Relaxed structures from a DFT study of the etch step (*Ge)2(*GeH)Ge(NH2) + H2O(g) → (*Ge)2Ge(NH2)(OH) + *GeH2 (H2O breaking the Ge-Ge dimer bond) on Ge(100)-(2×1), with one H on each dimer atom

They can include metastable forms, forms that only their symmetry keeps from distorting, and reference structures, such as a clean host or a free molecule. Many lattices were held, and may come from another functional. Learned potentials proposed many of the starting structures, and made any amorphous part.

A slab (56 Ge, 25 H and 1 N atoms), relaxed in r2SCAN+rVV10 with the first 32 atoms held:
82
Lattice="11.3135 0 0 0 11.3135 0 0 0 25" pbc="T T F"
H 3.677 0.849 6.007
H 9.331 0.846 6
H 4.808 1.98 6.007
H 10.467 1.982 6
H 0.846 3.674 6
H 6.505 3.677 6.007
H 1.982 4.811 6
H 7.637 4.808 6.007
H 3.674 6.503 6
H 9.334 6.505 6.007
H 4.811 7.639 6
H 10.465 7.637 6.007
H 0.849 9.334 6.007
H 6.503 9.331 6
H 1.98 10.465 6.007
H 7.639 10.467 6
Ge 2.828 0 6.937
Ge 8.485 0 6.937
Ge 0 2.828 6.937
Ge 5.657 2.828 6.937
Ge 2.828 5.657 6.937
Ge 8.485 5.657 6.937
Ge 0 8.485 6.937
Ge 5.657 8.485 6.937
Ge 1.414 1.414 8.352
Ge 7.071 1.414 8.352
Ge 4.243 4.243 8.352
Ge 9.899 4.243 8.352
Ge 1.414 7.071 8.352
Ge 7.071 7.071 8.352
Ge 4.243 9.899 8.352
Ge 9.899 9.899 8.352
Ge 11.291 0.023 9.762
Ge 8.508 2.805 9.764
Ge 2.803 2.853 9.762
Ge 0.019 5.637 9.762
Ge 5.635 5.678 9.763
Ge 2.852 8.461 9.762
Ge 8.457 8.511 9.762
Ge 5.675 11.296 9.762
Ge 4.241 1.421 11.096
Ge 7.07 4.242 11.096
Ge 9.893 7.072 11.092
Ge 1.413 9.899 11.09
Ge 9.898 1.413 11.265
Ge 1.411 4.246 11.261
Ge 4.239 7.066 11.263
Ge 7.065 9.904 11.26
Ge 2.823 0.003 12.459
Ge 5.651 2.838 12.47
Ge 8.481 5.659 12.465
Ge 11.304 8.491 12.458
Ge 8.478 0.002 12.728
Ge -0.001 2.833 12.726
Ge 2.822 5.655 12.728
Ge 5.651 8.488 12.722
Ge 1.49 1.335 14.023
Ge 6.986 1.498 14.025
Ge 4.318 4.172 14.037
Ge 9.818 4.326 14.026
Ge 7.148 7.001 14.023
Ge 1.323 7.155 14.015
Ge 9.97 9.819 14.023
Ge 4.155 9.982 14.019
Ge 5.123 0.528 15.283
Ge 3.354 2.297 15.284
Ge 7.961 3.351 15.288
Ge 6.206 5.136 15.306
Ge 10.779 6.191 15.289
Ge 9.011 7.959 15.293
Ge 2.289 9.016 15.28
Ge 0.519 10.787 15.284
H 5.502 0.144 16.734
H 2.972 2.668 16.739
H 8.337 2.975 16.741
H 11.168 5.812 16.737
H 8.636 8.348 16.74
H 2.677 8.63 16.729
H 0.145 11.165 16.736
N 5.964 5.655 17.075
H 5.341 6.452 17.162
H 5.592 4.909 17.655

A slab (56 Ge, 25 H and 1 N atoms), relaxed in r2SCAN+rVV10 with the first 32 atoms held:
82
Lattice="11.3135 0 0 0 11.3135 0 0 0 25" pbc="T T F"
H 3.677 0.849 6.007
H 9.331 0.846 6
H 4.808 1.98 6.007
H 10.467 1.982 6
H 0.846 3.674 6
H 6.505 3.677 6.007
H 1.982 4.811 6
H 7.637 4.808 6.007
H 3.674 6.503 6
H 9.334 6.505 6.007
H 4.811 7.639 6
H 10.465 7.637 6.007
H 0.849 9.334 6.007
H 6.503 9.331 6
H 1.98 10.465 6.007
H 7.639 10.467 6
Ge 2.828 0 6.937
Ge 8.485 0 6.937
Ge 0 2.828 6.937
Ge 5.657 2.828 6.937
Ge 2.828 5.657 6.937
Ge 8.485 5.657 6.937
Ge 0 8.485 6.937
Ge 5.657 8.485 6.937
Ge 1.414 1.414 8.352
Ge 7.071 1.414 8.352
Ge 4.243 4.243 8.352
Ge 9.899 4.243 8.352
Ge 1.414 7.071 8.352
Ge 7.071 7.071 8.352
Ge 4.243 9.899 8.352
Ge 9.899 9.899 8.352
Ge 11.295 0.018 9.763
Ge 8.511 2.802 9.764
Ge 2.805 2.852 9.762
Ge 0.021 5.634 9.762
Ge 5.638 5.676 9.762
Ge 2.856 8.459 9.761
Ge 8.462 8.509 9.762
Ge 5.678 11.294 9.761
Ge 4.242 1.416 11.094
Ge 7.073 4.239 11.094
Ge 9.896 7.068 11.093
Ge 1.42 9.895 11.093
Ge 9.905 1.41 11.265
Ge 1.413 4.242 11.261
Ge 4.249 7.07 11.262
Ge 7.072 9.903 11.26
Ge 5.66 2.826 12.464
Ge 8.482 5.654 12.465
Ge 0.003 8.481 12.457
Ge 2.831 11.312 12.462
Ge 0.007 2.824 12.727
Ge 2.831 5.655 12.721
Ge 5.666 8.487 12.723
Ge 8.487 11.31 12.727
Ge 1.502 1.333 14.026
Ge 6.995 1.492 14.027
Ge 4.317 4.158 14.021
Ge 9.821 4.316 14.019
Ge 7.148 6.989 14.028
Ge 1.339 7.15 14.017
Ge 9.983 9.812 14.019
Ge 4.169 9.981 14.021
Ge 5.129 0.531 15.29
Ge 3.36 2.298 15.293
Ge 7.965 3.354 15.288
Ge 6.18 5.108 15.298
Ge 10.791 6.179 15.278
Ge 9.022 7.948 15.279
Ge 2.303 9.014 15.282
Ge 0.53 10.781 15.282
H 5.508 0.147 16.74
H 2.973 2.675 16.74
H 8.339 2.982 16.743
H 11.176 5.802 16.73
H 8.649 8.33 16.733
H 2.682 8.628 16.733
H 0.151 11.154 16.735
N 5.658 5.367 17.063
H 4.915 6.054 17.153
H 6.426 5.668 17.655

A slab (56 Ge, 25 H and 1 N atoms), relaxed in r2SCAN+rVV10 with the first 32 atoms held:
82
Lattice="11.3135 0 0 0 11.3135 0 0 0 25" pbc="T T F"
H 3.677 0.849 6.007
H 9.331 0.846 6
H 4.808 1.98 6.007
H 10.467 1.982 6
H 0.846 3.674 6
H 6.505 3.677 6.007
H 1.982 4.811 6
H 7.637 4.808 6.007
H 3.674 6.503 6
H 9.334 6.505 6.007
H 4.811 7.639 6
H 10.465 7.637 6.007
H 0.849 9.334 6.007
H 6.503 9.331 6
H 1.98 10.465 6.007
H 7.639 10.467 6
Ge 2.828 0 6.937
Ge 8.485 0 6.937
Ge 0 2.828 6.937
Ge 5.657 2.828 6.937
Ge 2.828 5.657 6.937
Ge 8.485 5.657 6.937
Ge 0 8.485 6.937
Ge 5.657 8.485 6.937
Ge 1.414 1.414 8.352
Ge 7.071 1.414 8.352
Ge 4.243 4.243 8.352
Ge 9.899 4.243 8.352
Ge 1.414 7.071 8.352
Ge 7.071 7.071 8.352
Ge 4.243 9.899 8.352
Ge 9.899 9.899 8.352
Ge 11.292 0.021 9.763
Ge 8.511 2.803 9.764
Ge 2.802 2.855 9.764
Ge 0.018 5.636 9.761
Ge 5.636 5.678 9.763
Ge 2.853 8.461 9.763
Ge 8.459 8.511 9.762
Ge 5.676 11.295 9.762
Ge 4.242 1.419 11.095
Ge 7.074 4.24 11.092
Ge 9.894 7.072 11.092
Ge 1.416 9.898 11.094
Ge 9.902 1.412 11.266
Ge 1.408 4.245 11.261
Ge 4.245 7.07 11.264
Ge 7.069 9.903 11.26
Ge 2.832 -0.001 12.462
Ge 5.663 2.828 12.464
Ge 8.487 5.651 12.464
Ge 0 8.483 12.459
Ge 0.002 2.828 12.73
Ge 2.824 5.656 12.722
Ge 5.658 8.489 12.724
Ge 8.485 11.31 12.729
Ge 1.496 1.33 14.021
Ge 6.998 1.498 14.027
Ge 4.315 4.158 14.015
Ge 9.817 4.317 14.029
Ge 7.156 6.998 14.016
Ge 1.336 7.154 14.02
Ge 9.985 9.817 14.021
Ge 4.162 9.977 14.024
Ge 5.133 0.527 15.283
Ge 3.361 2.293 15.283
Ge 7.949 3.365 15.292
Ge 6.161 5.152 15.277
Ge 10.788 6.183 15.283
Ge 9.022 7.953 15.282
Ge 2.302 9.011 15.29
Ge 0.534 10.781 15.284
H 5.507 0.15 16.737
H 2.983 2.677 16.735
H 8.332 2.979 16.736
H 11.167 5.808 16.736
H 8.636 8.334 16.733
H 2.679 8.629 16.739
H 0.147 11.165 16.732
N 5.553 5.764 16.924
H 5.154 5.026 17.495
H 6.283 6.215 17.467

A slab (56 Ge, 27 H, 1 N and 1 O atoms), relaxed in r2SCAN+rVV10 with the first 32 atoms held:
85
Lattice="11.3135 0 0 0 11.3135 0 0 0 25" pbc="T T F"
H 3.677 0.849 6.007
H 9.331 0.846 6
H 4.808 1.98 6.007
H 10.467 1.982 6
H 0.846 3.674 6
H 6.505 3.677 6.007
H 1.982 4.811 6
H 7.637 4.808 6.007
H 3.674 6.503 6
H 9.334 6.505 6.007
H 4.811 7.639 6
H 10.465 7.637 6.007
H 0.849 9.334 6.007
H 6.503 9.331 6
H 1.98 10.465 6.007
H 7.639 10.467 6
Ge 2.828 0 6.937
Ge 8.485 0 6.937
Ge 0 2.828 6.937
Ge 5.657 2.828 6.937
Ge 2.828 5.657 6.937
Ge 8.485 5.657 6.937
Ge 0 8.485 6.937
Ge 5.657 8.485 6.937
Ge 1.414 1.414 8.352
Ge 7.071 1.414 8.352
Ge 4.243 4.243 8.352
Ge 9.899 4.243 8.352
Ge 1.414 7.071 8.352
Ge 7.071 7.071 8.352
Ge 4.243 9.899 8.352
Ge 9.899 9.899 8.352
Ge 11.292 0.021 9.762
Ge 8.511 2.802 9.764
Ge 2.808 2.851 9.765
Ge 0.022 5.635 9.763
Ge 5.638 5.675 9.763
Ge 2.855 8.457 9.763
Ge 8.462 8.507 9.762
Ge 5.678 11.295 9.764
Ge 4.245 1.419 11.101
Ge 7.072 4.237 11.096
Ge 9.897 7.07 11.093
Ge 1.415 9.896 11.089
Ge 9.902 1.413 11.267
Ge 1.415 4.243 11.263
Ge 4.245 7.063 11.266
Ge 7.072 9.903 11.26
Ge 5.656 2.835 12.478
Ge 8.488 5.652 12.462
Ge 0 8.483 12.458
Ge 2.827 11.311 12.458
Ge 0.003 2.831 12.729
Ge 2.828 5.649 12.734
Ge 5.658 8.488 12.72
Ge 8.483 11.312 12.73
Ge 1.494 1.328 14.017
Ge 6.998 1.499 14.033
Ge 4.322 4.166 14.047
Ge 9.821 4.319 14.03
Ge 7.152 6.995 14.01
Ge 1.332 7.152 14.022
Ge 9.981 9.816 14.018
Ge 4.154 9.972 14.02
Ge 5.124 0.523 15.275
Ge 3.352 2.29 15.285
Ge 7.947 3.374 15.289
Ge 6.17 5.169 15.306
Ge 10.785 6.185 15.287
Ge 9.015 7.953 15.28
Ge 2.294 9.012 15.292
Ge 0.528 10.781 15.282
H 5.494 0.134 16.734
H 2.954 2.641 16.741
H 8.355 2.982 16.732
H 11.167 5.81 16.739
H 8.63 8.34 16.73
H 2.671 8.637 16.742
H 0.138 11.161 16.73
N 5.621 5.803 16.952
H 6.281 6.468 17.343
H 5.494 5.04 17.614
H 6.532 2.559 17.932
H 5.05 2.194 17.999
O 5.653 2.945 18.016

A slab (56 Ge, 27 H, 1 N and 1 O atoms), relaxed in r2SCAN+rVV10 with the first 32 atoms held:
85
Lattice="11.3135 0 0 0 11.3135 0 0 0 25" pbc="T T F"
H 3.677 0.849 6.007
H 9.331 0.846 6
H 4.808 1.98 6.007
H 10.467 1.982 6
H 0.846 3.674 6
H 6.505 3.677 6.007
H 1.982 4.811 6
H 7.637 4.808 6.007
H 3.674 6.503 6
H 9.334 6.505 6.007
H 4.811 7.639 6
H 10.465 7.637 6.007
H 0.849 9.334 6.007
H 6.503 9.331 6
H 1.98 10.465 6.007
H 7.639 10.467 6
Ge 2.828 0 6.937
Ge 8.485 0 6.937
Ge 0 2.828 6.937
Ge 5.657 2.828 6.937
Ge 2.828 5.657 6.937
Ge 8.485 5.657 6.937
Ge 0 8.485 6.937
Ge 5.657 8.485 6.937
Ge 1.414 1.414 8.352
Ge 7.071 1.414 8.352
Ge 4.243 4.243 8.352
Ge 9.899 4.243 8.352
Ge 1.414 7.071 8.352
Ge 7.071 7.071 8.352
Ge 4.243 9.899 8.352
Ge 9.899 9.899 8.352
Ge 11.289 0.025 9.761
Ge 2.826 2.846 9.766
Ge 8.517 2.798 9.767
Ge 0.004 5.644 9.761
Ge 5.634 5.68 9.76
Ge 2.851 8.464 9.762
Ge 8.466 8.488 9.767
Ge 5.671 11.306 9.76
Ge 4.27 1.435 11.135
Ge 7.072 4.244 11.087
Ge 9.872 7.041 11.139
Ge 1.413 9.9 11.09
Ge 1.406 4.241 11.217
Ge 7.07 9.904 11.222
Ge 9.906 1.407 11.274
Ge 4.244 7.072 11.26
Ge 2.83 0.004 12.462
Ge 5.734 2.833 12.519
Ge 8.471 5.585 12.531
Ge 11.306 8.485 12.458
Ge 0.013 2.863 12.702
Ge 2.782 5.668 12.685
Ge 5.647 8.528 12.696
Ge 8.452 11.299 12.702
Ge 1.479 1.345 13.996
Ge 4.241 4.126 13.966
Ge 7.189 7.078 13.994
Ge 1.321 7.163 14.026
Ge 9.965 9.829 13.997
Ge 4.151 9.989 14.034
Ge 7.095 1.512 14.076
Ge 9.802 4.221 14.078
Ge 5.555 5.748 15.217
Ge 5.172 0.533 15.262
Ge 3.355 2.26 15.286
Ge 10.785 6.143 15.266
Ge 9.06 7.961 15.304
Ge 2.261 9.051 15.283
Ge 0.497 10.813 15.257
Ge 8.386 2.927 15.615
H 9.424 1.886 16.126
N 4.387 6.835 16.101
H 7.195 4.177 16.511
H 3.542 6.418 16.47
H 5.484 0.163 16.737
H 2.989 2.689 16.732
H 11.178 5.827 16.733
H 8.646 8.343 16.746
H 0.113 11.196 16.706
O 6.455 4.948 16.805
H 4.766 7.509 16.753
H 2.548 8.758 16.776
H 5.808 4.505 17.376

A slab (56 Ge, 27 H, 1 N and 1 O atoms), relaxed in r2SCAN+rVV10 with the first 32 atoms held:
85
Lattice="11.3135 0 0 0 11.3135 0 0 0 25" pbc="T T F"
H 3.677 0.849 6.007
H 9.331 0.846 6
H 4.808 1.98 6.007
H 10.467 1.982 6
H 0.846 3.674 6
H 6.505 3.677 6.007
H 1.982 4.811 6
H 7.637 4.808 6.007
H 3.674 6.503 6
H 9.334 6.505 6.007
H 4.811 7.639 6
H 10.465 7.637 6.007
H 0.849 9.334 6.007
H 6.503 9.331 6
H 1.98 10.465 6.007
H 7.639 10.467 6
Ge 2.828 0 6.937
Ge 8.485 0 6.937
Ge 0 2.828 6.937
Ge 5.657 2.828 6.937
Ge 2.828 5.657 6.937
Ge 8.485 5.657 6.937
Ge 0 8.485 6.937
Ge 5.657 8.485 6.937
Ge 1.414 1.414 8.352
Ge 7.071 1.414 8.352
Ge 4.243 4.243 8.352
Ge 9.899 4.243 8.352
Ge 1.414 7.071 8.352
Ge 7.071 7.071 8.352
Ge 4.243 9.899 8.352
Ge 9.899 9.899 8.352
Ge 11.291 0.023 9.763
Ge 2.828 2.846 9.766
Ge 8.517 2.796 9.763
Ge 0.006 5.642 9.76
Ge 5.63 5.683 9.765
Ge 2.852 8.46 9.763
Ge 8.469 8.484 9.766
Ge 5.671 11.309 9.758
Ge 4.273 1.437 11.139
Ge 7.075 4.24 11.084
Ge 9.877 7.038 11.141
Ge 1.414 9.896 11.091
Ge 1.419 4.251 11.215
Ge 7.064 9.897 11.209
Ge 9.903 1.411 11.273
Ge 4.239 7.073 11.272
Ge 2.831 0.002 12.46
Ge 5.711 2.862 12.523
Ge 8.448 5.604 12.526
Ge 11.309 8.479 12.465
Ge 0.031 2.862 12.689
Ge 2.793 5.654 12.704
Ge 5.658 8.526 12.692
Ge 8.457 11.277 12.685
Ge 1.484 1.34 13.998
Ge 7.024 1.452 14.037
Ge 4.272 4.165 14.008
Ge 9.854 4.29 14.046
Ge 7.148 7.063 13.994
Ge 1.327 7.154 14.033
Ge 9.968 9.822 14.004
Ge 4.153 9.978 14.025
Ge 5.129 0.524 15.287
Ge 3.348 2.284 15.279
Ge 5.644 5.7 15.315
Ge 10.775 6.186 15.3
Ge 9.017 7.967 15.289
Ge 2.283 9.029 15.286
Ge 0.517 10.792 15.254
Ge 8.724 2.583 15.37
H 9.807 1.492 15.516
N 4.438 6.828 16.154
O 6.722 4.912 16.535
H 3.667 6.349 16.607
H 5.492 0.149 16.745
H 2.971 2.674 16.73
H 8.617 8.354 16.731
H 0.138 11.178 16.704
H 8.315 2.976 16.785
H 11.152 5.821 16.756
H 4.867 7.449 16.833
H 2.573 8.743 16.777
H 6.226 4.357 17.148

A slab (56 Ge, 27 H, 1 N and 1 O atoms), relaxed in r2SCAN+rVV10 with the first 32 atoms held:
85
Lattice="11.3135 0 0 0 11.3135 0 0 0 25" pbc="T T F"
H 3.677 0.849 6.007
H 9.331 0.846 6
H 4.808 1.98 6.007
H 10.467 1.982 6
H 0.846 3.674 6
H 6.505 3.677 6.007
H 1.982 4.811 6
H 7.637 4.808 6.007
H 3.674 6.503 6
H 9.334 6.505 6.007
H 4.811 7.639 6
H 10.465 7.637 6.007
H 0.849 9.334 6.007
H 6.503 9.331 6
H 1.98 10.465 6.007
H 7.639 10.467 6
Ge 2.828 0 6.937
Ge 8.485 0 6.937
Ge 0 2.828 6.937
Ge 5.657 2.828 6.937
Ge 2.828 5.657 6.937
Ge 8.485 5.657 6.937
Ge 0 8.485 6.937
Ge 5.657 8.485 6.937
Ge 1.414 1.414 8.352
Ge 7.071 1.414 8.352
Ge 4.243 4.243 8.352
Ge 9.899 4.243 8.352
Ge 1.414 7.071 8.352
Ge 7.071 7.071 8.352
Ge 4.243 9.899 8.352
Ge 9.899 9.899 8.352
Ge 11.293 0.023 9.763
Ge 8.51 2.805 9.765
Ge 2.8 2.855 9.761
Ge 0.017 5.636 9.762
Ge 5.639 5.678 9.764
Ge 2.855 8.46 9.763
Ge 8.46 8.508 9.763
Ge 5.677 11.293 9.761
Ge 4.24 1.418 11.088
Ge 7.078 4.245 11.099
Ge 9.896 7.072 11.096
Ge 1.416 9.898 11.089
Ge 9.902 1.415 11.266
Ge 1.406 4.245 11.26
Ge 4.248 7.069 11.263
Ge 7.071 9.902 11.259
Ge 2.829 0.002 12.457
Ge 5.658 2.827 12.455
Ge 8.491 5.657 12.478
Ge 0.001 8.487 12.456
Ge 11.31 2.836 12.736
Ge 2.82 5.661 12.715
Ge 5.664 8.485 12.727
Ge 8.488 11.309 12.723
Ge 1.494 1.332 14.02
Ge 6.996 1.494 14.012
Ge 4.308 4.16 14.006
Ge 7.17 7.01 14.041
Ge 1.323 7.145 14.015
Ge 9.977 9.811 14.017
Ge 4.161 9.979 14.016
Ge 9.826 4.332 14.052
Ge 5.133 0.528 15.275
Ge 3.362 2.293 15.278
Ge 7.953 3.348 15.282
Ge 6.187 5.122 15.26
Ge 10.789 6.197 15.321
Ge 9.032 7.967 15.321
Ge 2.296 9.01 15.271
Ge 0.529 10.781 15.276
H 5.508 0.154 16.731
H 2.988 2.677 16.733
H 8.286 2.938 16.731
H 11.247 5.824 16.745
H 8.645 8.408 16.745
H 2.68 8.631 16.724
H 0.156 11.155 16.731
N 5.836 5.59 17.057
H 5.334 6.472 17.115
H 5.252 4.89 17.508
H 7.597 5.694 17.634
O 8.58 5.758 17.66
H 8.873 4.962 18.114

A slab (56 Ge, 27 H, 1 N and 1 O atoms), relaxed in r2SCAN+rVV10 with the first 32 atoms held:
85
Lattice="11.3135 0 0 0 11.3135 0 0 0 25" pbc="T T F"
H 3.677 0.849 6.007
H 9.331 0.846 6
H 4.808 1.98 6.007
H 10.467 1.982 6
H 0.846 3.674 6
H 6.505 3.677 6.007
H 1.982 4.811 6
H 7.637 4.808 6.007
H 3.674 6.503 6
H 9.334 6.505 6.007
H 4.811 7.639 6
H 10.465 7.637 6.007
H 0.849 9.334 6.007
H 6.503 9.331 6
H 1.98 10.465 6.007
H 7.639 10.467 6
Ge 2.828 0 6.937
Ge 8.485 0 6.937
Ge 0 2.828 6.937
Ge 5.657 2.828 6.937
Ge 2.828 5.657 6.937
Ge 8.485 5.657 6.937
Ge 0 8.485 6.937
Ge 5.657 8.485 6.937
Ge 1.414 1.414 8.352
Ge 7.071 1.414 8.352
Ge 4.243 4.243 8.352
Ge 9.899 4.243 8.352
Ge 1.414 7.071 8.352
Ge 7.071 7.071 8.352
Ge 4.243 9.899 8.352
Ge 9.899 9.899 8.352
Ge 11.292 0.021 9.762
Ge 8.509 2.803 9.763
Ge 2.806 2.852 9.764
Ge 0.021 5.636 9.761
Ge 5.636 5.677 9.763
Ge 2.854 8.459 9.763
Ge 8.46 8.51 9.762
Ge 5.677 11.296 9.762
Ge 4.245 1.42 11.099
Ge 7.072 4.24 11.094
Ge 9.896 7.071 11.09
Ge 1.416 9.897 11.089
Ge 9.902 1.413 11.264
Ge 1.415 4.245 11.26
Ge 4.245 7.067 11.265
Ge 7.069 9.904 11.259
Ge 5.658 2.834 12.473
Ge 8.489 5.653 12.46
Ge 0.001 8.484 12.456
Ge 2.829 11.311 12.457
Ge 0.005 2.829 12.723
Ge 2.829 5.652 12.729
Ge 5.659 8.489 12.72
Ge 8.486 11.311 12.727
Ge 1.496 1.331 14.015
Ge 7 1.498 14.029
Ge 4.324 4.168 14.039
Ge 9.823 4.317 14.021
Ge 7.156 6.998 14.01
Ge 1.335 7.152 14.017
Ge 9.985 9.819 14.018
Ge 4.158 9.972 14.019
Ge 5.123 0.528 15.271
Ge 3.353 2.296 15.283
Ge 7.949 3.376 15.279
Ge 6.171 5.169 15.3
Ge 10.788 6.183 15.28
Ge 9.022 7.953 15.277
Ge 2.299 9.009 15.287
Ge 0.535 10.781 15.279
H 5.493 0.137 16.73
H 2.956 2.65 16.738
H 8.356 2.982 16.723
H 11.162 5.808 16.735
H 8.638 8.332 16.73
H 2.673 8.633 16.739
H 0.152 11.164 16.73
N 5.617 5.783 16.955
H 6.306 6.398 17.377
H 5.455 5.003 17.588
H 6.564 2.565 17.886
H 5.111 2.124 18.042
O 5.672 2.906 18.02

A slab (56 Ge, 27 H, 1 N and 1 O atoms), relaxed in r2SCAN+rVV10 with the first 32 atoms held:
85
Lattice="11.3135 0 0 0 11.3135 0 0 0 25" pbc="T T F"
H 3.677 0.849 6.007
H 9.331 0.846 6
H 4.808 1.98 6.007
H 10.467 1.982 6
H 0.846 3.674 6
H 6.505 3.677 6.007
H 1.982 4.811 6
H 7.637 4.808 6.007
H 3.674 6.503 6
H 9.334 6.505 6.007
H 4.811 7.639 6
H 10.465 7.637 6.007
H 0.849 9.334 6.007
H 6.503 9.331 6
H 1.98 10.465 6.007
H 7.639 10.467 6
Ge 2.828 0 6.937
Ge 8.485 0 6.937
Ge 0 2.828 6.937
Ge 5.657 2.828 6.937
Ge 2.828 5.657 6.937
Ge 8.485 5.657 6.937
Ge 0 8.485 6.937
Ge 5.657 8.485 6.937
Ge 1.414 1.414 8.352
Ge 7.071 1.414 8.352
Ge 4.243 4.243 8.352
Ge 9.899 4.243 8.352
Ge 1.414 7.071 8.352
Ge 7.071 7.071 8.352
Ge 4.243 9.899 8.352
Ge 9.899 9.899 8.352
Ge 11.292 0.022 9.762
Ge 8.51 2.805 9.763
Ge 2.805 2.852 9.763
Ge 0.017 5.636 9.763
Ge 5.637 5.678 9.763
Ge 2.856 8.46 9.762
Ge 8.461 8.508 9.763
Ge 5.677 11.292 9.762
Ge 4.244 1.417 11.093
Ge 7.075 4.244 11.094
Ge 9.891 7.068 11.099
Ge 1.42 9.9 11.088
Ge 9.902 1.414 11.264
Ge 1.41 4.244 11.259
Ge 4.249 7.073 11.264
Ge 7.069 9.899 11.262
Ge 2.831 -0.001 12.461
Ge 5.665 2.827 12.459
Ge 8.479 5.655 12.478
Ge 0.006 8.484 12.451
Ge 8.483 0 12.722
Ge 0.001 2.831 12.729
Ge 2.829 5.656 12.716
Ge 5.663 8.484 12.735
Ge 1.496 1.333 14.02
Ge 6.999 1.497 14.024
Ge 4.322 4.164 14.005
Ge 9.811 4.311 14.032
Ge 7.142 6.984 14.047
Ge 1.346 7.158 14.013
Ge 9.991 9.826 14.006
Ge 4.163 9.98 14.024
Ge 5.13 0.533 15.28
Ge 3.362 2.302 15.272
Ge 7.944 3.358 15.297
Ge 6.151 5.129 15.315
Ge 10.794 6.185 15.265
Ge 9.03 7.962 15.264
Ge 2.304 9.015 15.289
Ge 0.535 10.781 15.281
H 5.5 0.164 16.735
H 2.984 2.686 16.725
H 8.343 2.949 16.731
H 11.181 5.819 16.725
H 8.687 8.376 16.721
H 2.674 8.634 16.74
H 0.14 11.155 16.73
N 5.527 5.64 16.979
H 4.771 5.042 17.296
H 6.277 5.609 17.665
H 9.204 5.298 17.909
H 8.607 6.699 17.947
O 8.371 5.767 18.028

A slab (56 Ge, 27 H, 1 N and 1 O atoms), relaxed in r2SCAN+rVV10 with the first 32 atoms held:
85
Lattice="11.3135 0 0 0 11.3135 0 0 0 25" pbc="T T F"
H 3.677 0.849 6.007
H 9.331 0.846 6
H 4.808 1.98 6.007
H 10.467 1.982 6
H 0.846 3.674 6
H 6.505 3.677 6.007
H 1.982 4.811 6
H 7.637 4.808 6.007
H 3.674 6.503 6
H 9.334 6.505 6.007
H 4.811 7.639 6
H 10.465 7.637 6.007
H 0.849 9.334 6.007
H 6.503 9.331 6
H 1.98 10.465 6.007
H 7.639 10.467 6
Ge 2.828 0 6.937
Ge 8.485 0 6.937
Ge 0 2.828 6.937
Ge 5.657 2.828 6.937
Ge 2.828 5.657 6.937
Ge 8.485 5.657 6.937
Ge 0 8.485 6.937
Ge 5.657 8.485 6.937
Ge 1.414 1.414 8.352
Ge 7.071 1.414 8.352
Ge 4.243 4.243 8.352
Ge 9.899 4.243 8.352
Ge 1.414 7.071 8.352
Ge 7.071 7.071 8.352
Ge 4.243 9.899 8.352
Ge 9.899 9.899 8.352
Ge 11.291 0.022 9.762
Ge 8.509 2.804 9.764
Ge 2.804 2.854 9.764
Ge 0.02 5.637 9.76
Ge 5.636 5.677 9.763
Ge 2.853 8.46 9.762
Ge 8.46 8.511 9.762
Ge 5.676 11.297 9.762
Ge 4.244 1.421 11.097
Ge 7.072 4.241 11.094
Ge 9.896 7.073 11.09
Ge 1.415 9.897 11.089
Ge 9.901 1.413 11.264
Ge 1.411 4.246 11.26
Ge 4.244 7.068 11.263
Ge 7.068 9.905 11.259
Ge 5.66 2.833 12.472
Ge 8.49 5.653 12.459
Ge 0.002 8.483 12.456
Ge 2.829 11.312 12.456
Ge 8.485 -0.001 12.728
Ge 0.004 2.828 12.724
Ge 2.828 5.653 12.726
Ge 5.658 8.489 12.718
Ge 1.497 1.331 14.015
Ge 7.001 1.5 14.029
Ge 4.323 4.168 14.033
Ge 9.823 4.319 14.021
Ge 7.157 7.001 14.006
Ge 1.336 7.152 14.018
Ge 9.986 9.82 14.016
Ge 4.159 9.973 14.016
Ge 5.123 0.529 15.269
Ge 3.354 2.299 15.28
Ge 7.947 3.382 15.279
Ge 6.164 5.177 15.295
Ge 10.788 6.185 15.28
Ge 9.022 7.956 15.274
Ge 2.302 9.008 15.286
Ge 0.537 10.779 15.278
H 5.49 0.139 16.728
H 2.958 2.652 16.735
H 8.357 2.984 16.721
H 11.159 5.813 16.736
H 8.638 8.334 16.728
H 2.675 8.63 16.737
H 0.154 11.16 16.729
N 5.596 5.799 16.94
H 6.273 6.425 17.364
H 5.435 5.022 17.578
H 6.573 2.623 17.881
H 5.136 2.128 18.027
O 5.669 2.93 18.016
